Task: estimate the optB88-vdW result for Au4Mg3 in Immm (remark: doubtful: it includes the strain energy of another functional's geometry).
Answer: formation energy per atom -0.60 eV per atom

Q: What does DFT-r2SCAN give for RbCrS2 in C2/c?
A: The volume is 27.9 A^3/atom.

Task: estimate the WC result for face-centered cubic Ag (+0.75% biaxial strain in the (110) plane).
Answer: electronic DOS in a window of about ±0.2 eV centered on the Fermi energy 0.271 states/eV per atom and mean Fermi velocity ⟨vF⟩ 13.98 10⁵ m/s

Q: What does DFT-PBEsol give for Mn4NiIr3 in I4/mmm (remark: without LO-TO splitting)?
A: The ω_max(Γ) is 288 cm^-1.

Q: What does LAK give for Zr4MoN3 in P6_3/mmc?
A: The electronic DOS in a window of about ±0.4 eV centered on the Fermi energy is 0.530 states/eV per atom.

Q: What does mBJ give for Zn2Pb2GeO8 in C2/m (remark: doubtful)?
A: The reciprocal of the direction-averaged inverse hole effective mass is 2.194 m_e.

Q: What does DFT-r2SCAN give for Ti2PtNiSi2 in R3m?
A: The B0 is 173 GPa.

Q: What does DFT-HSE06 give for SrAg6As2 in P4/mmm (at 12 GPa)?
A: The computed band gap is 0.00 eV.

Task: estimate the r²SCAN+D3(BJ) result for NbMo3Se6Te2 in P3m1 (+0.8% biaxial strain in the (0001) plane) (remark: doubtful: the average over energy may be far from the value at the Fermi level itself, and can even change the other way).
Answer: electronic DOS in a window of about ±0.4 eV centered on the Fermi energy 0.242 states/eV per atom

Task: estimate the r²SCAN+D3(BJ) result for Hf2VS2Se4 in P-3m1 (+0.8% uniaxial strain along [0001]).
Answer: net spin moment 0.12 μB per atom

Task: estimate the DFT-HSE06 result for Pt5Al6 in Immm.
Answer: electronic DOS in a window of about ±0.4 eV centered on the Fermi energy 0.263 states/eV per atom

Task: estimate the DFT-HSE06 result for LuCuO2 in R-3m (-2.4% uniaxial strain along [1-100]).
Answer: mean transverse normal strain 0.565 %

Q: What does optPBE-vdW give for Sn2PtS6 in C2/m (-0.5% biaxial strain in the (001) plane)?
A: The strain energy per atom is 0.318 meV/atom and the mean in-plane normal stress in the tension-positive convention is -0.378 GPa.

Q: What does DFT-r2SCAN give for BaMg5Ni2 in Immm?
A: The electronic DOS in a window of about ±0.2 eV centered on the Fermi energy is 0.603 states/eV per atom.

Q: What does DD-RSH-CAM give for CsRbLa2O4 in P-6m2 (-3% uniaxial strain along [1-100], other dimensions held)?
A: The energy at which optical absorption first reaches 10 per micrometre is 6.698 eV, the reflectance at 589 nm is 8.807 %, the index of refraction n for 589 nm light is 1.844, the optical extinction coefficient at a wavelength of 589 nm is 0.000, the index of refraction n for 193 nm light is 2.254 and the optical extinction coefficient at a wavelength of 193 nm is 0.099.

Task: estimate the DFT-PBEsol result for HfZr3Ni2Ge2Si2 in Cm (remark: doubtful: the average over energy may be far from the value at the Fermi level itself, and can even change the other way).
Answer: electronic DOS in a window of about ±0.2 eV centered on the Fermi energy 0.574 states/eV per atom

Q: What does DFT-HSE06 give for Ca2ScSbO6 in P4/mmm?
A: The computed band gap is 3.06 eV.

Task: estimate the DFT-r2SCAN result for Hf4InC2As in P-6m2.
Answer: electronic DOS in a window of about ±0.2 eV centered on the Fermi energy 0.361 states/eV per atom

Task: estimate the r²SCAN+rVV10 result for Sc2NbSbO8 in Cmmm.
Answer: me* 0.85 m_e

Q: What does DFT-HSE06 give for Y3O in P6322?
A: The electronic DOS in a window of about ±0.2 eV centered on the Fermi energy is 0.937 states/eV per atom.

Task: estimate the DFT-r2SCAN result for Nb3FeCu in Fmmm (-1.5% biaxial strain in the (001) plane).
Answer: lattice parameter a 5.191 Å, unit cell dimension b 8.376 Å, c 14.47 Å, density 8.408 g/cm^3, mean nearest-neighbour distance 2.458 Å and shortest Nb nearest-neighbour distance 2.492 Å

Task: estimate the DFT-PBEsol result for CuZnF5 in C2/m (on the lattice of CuHgF5).
Answer: net spin moment 0.15 μB per atom

Task: estimate the DFT (LDA) result for NbSeS in P-3m1 (P-3m1 order with 38% unlike pairs) (remark: doubtful: it includes the strain energy of another functional's geometry).
Answer: formation energy per atom -1.08 eV per atom

Task: estimate the r²SCAN-L result for HfZnBi in I4/mmm.
Answer: computed band gap 0.00 eV